Simulation summary

At the DFT (LDA) level, the neutral Au vacancy (site 3 of 5) in AgAu5 (Amm2) (simulation box of 36 atoms) shows a density of electronic states g(E) within roughly 0.4 eV on either side of the Fermi level of 0.300 states/eV per atom.

At the DFT-r2SCAN level, a B-on-Zn substitution in orthorhombic perovskite ZnGeO3 (1 of 8 replaced) shows a substitution energy of 1.26 eV.

According to DFT-r2SCAN, an ultrathin sheet of MoNb2Se6 (C2/m) (number of layers: 1) (remark: doubtful: it includes the strain energy of another functional's geometry) has a formation energy from the elements of -0.82 eV atom⁻¹.

According to r²SCAN+D3(BJ), VSeSN3Cl2 (P-1) has a mean interatomic distance between selenium and its 2 nearest neighbouring atoms of 1.773 Å.

According to DFT-PBEsol, a Ni-on-Co substitution in InPt6Co (Pmmm) (1 of 4 replaced) has an a of 3.911 Å, a unit cell dimension b of 3.913 Å, a c of 7.846 Å, an average nearest-neighbor distance at the 12-coordinate dopant site of 2.724 Å and a change in cell volume per atom of -0.093 %.

According to DFT-PBEsol, PtCa2As2 (C2/m) has a formation energy from the elements of -1.00 eV atom⁻¹.

According to optB88-vdW, the neutral In vacancy in In2Mg4N (I4_1/amd) (28-atom cell, chemical potentials of the pure elements) (remark: doubtful: it includes the strain energy of another functional's geometry) has a defect formation enthalpy ΔHf of 1.15 eV.

At the DFT-PBEsol level, the (10-10) surface of MgCeCu2 (P63/mmc) (3.9 Å film) shows a specific surface energy of 1.55 J m⁻².

According to rMS-RPBEl, Rh(0001) (R-3m) (film thickness 19.6 Å) has a work function Φ of 4.91 eV. When Rh (Fm-3m) is measured, the work function is 4.72 eV (thermionic).

According to DFT-HSE06, I substituting for S (next to 1 Cd and 3 Mg) in MgCd2S2Te (P3m1) (1 in 18) (remark: doubtful: it includes the strain energy of another functional's geometry) has a substitution energy of 1.59 eV.

According to DFT-PBEsol, a Hf-on-Sc substitution (next to 10 In and 2 Sc) in In7Sc3 (P-1) (1 of 9 replaced) has a density of electronic states g(E) within roughly 0.4 eV on either side of the Fermi level of 0.505 states/eV per atom.

At the DFT-r2SCAN level, HfUCsTe5 (Pmma) shows a cell volume per atom of 36.4 Å³ per atom.

At the DFT-HSE06 level, the (10-10) surface of CsIBr2 (R-3m) (14.8 Å film) shows an EA of 3.61 eV.

According to DFT-PBEsol, ordered Ge0.6Si0.4(001) (I4_1/amd) (20.9-Å-thick slab passivated with hydrogen) has an EA of 3.96 eV.

At the PET-MAD-S 1.6 (machine-learned potential) level, the neutral La vacancy in La2CaSi2 (P4/mbm) (30-atom cell, chemical potentials of the pure elements) shows a defect formation enthalpy ΔHf of 2.95 eV.

According to r²SCAN+D3(BJ), the neutral Rh vacancy in CuRh2 (P-3m1) (27-atom simulation cell, Rh-rich chemical potentials) has a defect formation enthalpy ΔHf of 1.96 eV.

At the LAK level, a neutral In-on-Bi antisite defect in BiInO4 (P2/c) (24-atom cell, chemical potentials of the pure elements) (remark: doubtful: it includes the strain energy of another functional's geometry) shows a defect formation enthalpy ΔHf of 0.63 eV.

According to r²SCAN+D4, Ac2S2Te (P-3m1) has a cell volume per atom of 33.2 Å³ per atom.

According to DFT-r2SCAN, Sn5In (Cmmm) has an a of 4.434 Å, a unit cell dimension b of 14.10 Å, a c of 5.213 Å, a mass density of 7.217 g/cm3, a mean NN distance of 3.226 Å and a shortest interatomic contact of 3.223 Å.

At the MACE-MPA-0 (machine-learned potential) level, PdNi5Ge3 (Amm2) shows a shear sound speed (polycrystalline) of 2.292 km s⁻¹ and an elastic Debye temperature θD of 330.8 K.

According to HSE12s, neutral interstitial Sc in SnPt2Sc (P6_3/mmc) (simulation box of 32 atoms) has a density of electronic states g(E) within roughly 0.4 eV on either side of the Fermi level of 0.238 states/eV per atom.

According to CHGNet 0.3.0 (machine-learned potential), the (10-10) surface of ScAuSn (P63mc) (7.8 Å film) has a specific surface energy of 0.47 J m⁻².

At the r²SCAN0 level, CaI2 (R-3m) shows a computed widest band gap in the vicinity of the Fermi level of 5.605 eV and a computed occupied-unoccupied gap of 5.605 eV. As measured, CaI2 (P-3m1) has a band gap of 6.0 eV.

According to PBEsol+DMFT, the (101) surface of CoPd4Al5 (P4/mmm) (8.7 Å film) has a largest persistent d-electron local moment in the paramagnet of 0.314 Bohr magnetons, a highest instantaneous on-site magnetic moment of the d electrons of 1.360 Bohr magnetons and a quasiparticle mass enhancement factor m*/mb of 1.188.

At the rev-vdW-DF2 level, an ultrathin sheet of ordered GeSe0.5Te0.5 (Pmc2_1) (number of layers: 1) shows an ionization potential of 4.51 eV.

At the BLYP level, Cu3Pd (I4/mmm) shows a density of electronic states g(E) within roughly 0.2 eV on either side of the Fermi level of 0.310 states/eV per atom and a ⟨vF⟩ of 8.444 10⁵ m/s.

According to DFT-HSE06, Cd2Th(11-20) (P6/mmm) (film thickness 5.0 Å) has a work function Φ of 3.87 eV.

According to BLYP, a neutral P-on-Pb antisite defect in PbKP (P6_3mc) (24-atom cell, chemical potentials of the pure elements) (remark: doubtful: it includes the strain energy of another functional's geometry) has a defect formation enthalpy ΔHf of 0.52 eV.

According to DFT-PBEsol, InPt2U2(100) (P4/mbm) (film thickness 7.7 Å) (remark: not the ground state) has a specific surface energy of 1.83 J m⁻².

According to DFT-HSE06, Zn3Ni2Rh(101) (P4/mmm) (film thickness 11.0 Å) has a work function Φ of 4.21 eV.

At the DFT-PBEsol level, a W-on-Hf substitution in ZrHf4N4 (I4/m) (1 of 16 replaced) shows a density of electronic states g(E) within roughly 0.4 eV on either side of the Fermi level of 0.383 states/eV per atom.

At the rev-vdW-DF2 level, ZnIr3W2 (P4/mmm) (remark: doubtful) shows a density of electronic states g(E) within roughly 0.4 eV on either side of the Fermi level of 0.473 states/eV per atom.